First-principles data

[HSE06] alpha-Al2O3 [R-3c], Zr on Al's site next to interstitial H, charge +1, spin 1/2, about C1 symmetry, nucleus: Al with 6 O at 1.88 to 1.94 Å and 1 H at 1.95 Å, 1.95 Å from the atom with the most spin (remark: this charge is never the stable one): quadrupole coupling eQVzz/h of ²⁷Al = 1.16 MHz, field-gradient asymmetry η = 0.32, net spin on the atom (in its Voronoi cell) = -0.004 electrons, net s spin on the atom (in its PAW sphere) = -0.002 electrons, net p spin on the atom (in its PAW sphere) = -0.003 electrons
[r2SCAN on HSE06 geometries] wurtzite AlN [P63mc], Pd on Al's site, charge +2, spin 1/2, about Cs symmetry, nucleus: Al with 4 N at 1.87 to 1.96 Å, 3.21 Å from the atom with the most spin, mean of 2 alike: quadrupole coupling eQVzz/h of ²⁷Al = 5.91 MHz, net spin on the atom (in its Voronoi cell) = 0.003 electrons